According to DFT (LDA), the yttrium scandium indium selenide Y2ScIn3Se6 in C2/m, #12 (remark: doubtful: it includes the strain energy of another functional's geometry) has a heat of formation of -1.23 eV atom⁻¹.
According to MACE-MPA-0 (machine-learned potential), Na7TaO6 in R3 has a heat of formation of -1.87 eV atom⁻¹.
At the DFT-PBEsol level, Al2 Ga1 In1 P1 Sb3 in Amm2, #38 shows a heat of formation of -0.10 eV atom⁻¹.
At the DFT (LDA) level, Y2GaSi2 in P4/mbm shows a heat of formation of -0.78 eV atom⁻¹.
According to MACE-MPA-0 (machine-learned potential), the Pd-Ag-Au-Sn compound Pd6AgAu3Sn2 in Cm, #8 has a heat of formation of -0.31 eV atom⁻¹.
According to DFT (LDA), the titanium tantalum gallium nitride Ti3TaGa2N2 in P3m1, #156 (remark: doubtful: it includes the strain energy of another functional's geometry) has a heat of formation of -1.31 eV atom⁻¹.
At the DFT (LDA) level, the Sc-Ni-Au compound Sc3NiAu2 in P4/mmm, #123 shows a heat of formation of -0.72 eV atom⁻¹.
According to PET-OMat-S (machine-learned potential), InAl3P2Bi2 in Amm2 has a heat of formation of -0.11 eV atom⁻¹.
At the r2SCAN+D3(BJ) level, tetradymite-type Hf2PTe2 shows a heat of formation of -1.19 eV atom⁻¹.
According to MS2, the Pt-Au compound PtAu in Pmmn, #59 has a heat of formation of 0.06 eV atom⁻¹.
At the SevenNet-l3i5+D3(BJ) (machine-learned potential) level, Cl1 H6 I1 O2 in R3m, #160 shows a heat of formation of -0.84 eV atom⁻¹.
At the DFT-PBEsol level, Ir2Ga3 in P-3m1 shows a heat of formation of -0.36 eV atom⁻¹.